{"formula": "LaCo2Ga5", "sg": "Immm", "case": "(100) surface, 7.9 Å film", "xc": "DFT-HSE06", "electron work function [eV]": 4.37}
{"formula": "NbCuAl", "sg": "I4mm", "case": "(100) surface, 4.3 Å film", "xc": "BEEF-vdW", "electron work function [eV]": 4.20}
{"formula": "YSc4Pd5", "sg": "P4/mmm", "case": "(110) surface, 7.0 Å film", "xc": "DFT-PBEsol", "electron work function [eV]": 3.64}
{"formula": "Mg4In4Sn", "sg": "I4/mmm", "case": "(001) surface, 6.6 Å film", "xc": "DFT-HSE06", "remark": "doubtful", "electron work function [eV]": 3.99}
{"formula": "WCr8", "sg": "I4/mmm", "case": "(110) surface, 12.1 Å film", "xc": "DFT-r2SCAN", "electron work function [eV]": 4.84}
{"formula": "Ti2V2C3", "sg": "C2/m", "case": "(001) surface, 9.9 Å film", "xc": "DFT-PBEsol", "electron work function [eV]": 3.72}
{"formula": "Nb5Se4", "sg": "I4/m", "case": "(110) surface, 13.9 Å film", "xc": "DFT-PBEsol", "electron work function [eV]": 3.70}
{"formula": "Pd3S2", "sg": "R32", "case": "(10-11) surface, 8.7 Å film", "xc": "DFT (LDA)", "electron work function [eV]": 5.16}
{"formula": "Ti6C2N", "sg": "P42/mnm", "case": "(001) surface, 9.2 Å film", "xc": "MS-PBEl", "electron work function [eV]": 3.03}
{"formula": "Y6P5As", "sg": "C2/m", "case": "(010) surface, 6.0 Å film", "xc": "DFT-PBEsol", "electron work function [eV]": 3.79}
{"formula": "Sr2AuCu", "sg": "P21/m", "case": "(010) surface, 8.9 Å film", "xc": "DFT-PBEsol", "electron work function [eV]": 2.86}
{"formula": "PtPd5", "sg": "C2/m", "case": "(010) surface, 16.5 Å film", "xc": "r2SCAN+SOC", "electron work function [eV]": 4.89}
{"formula": "WMoCrC3", "sg": "P3m1", "case": "(11-20) surface, 8.5 Å film", "xc": "r2SCAN+rVV10", "electron work function [eV]": 4.52}
{"formula": "ScPtSn", "case": "(10-10) slab, about 8 Å thick, with Ni for the outermost Pt", "xc": "DFT-r2SCAN", "electron work function [eV]": 4.65}
{"formula": "LaIr2Al2", "sg": "P4/nmm", "case": "(100) surface, 10.7 Å film", "xc": "DFT-r2SCAN", "electron work function [eV]": 3.91}
{"formula": "Fe4CoPt2Ni", "sg": "P4mm", "case": "(110) surface, 9.4 Å film", "xc": "DFT-r2SCAN", "electron work function [eV]": 4.78}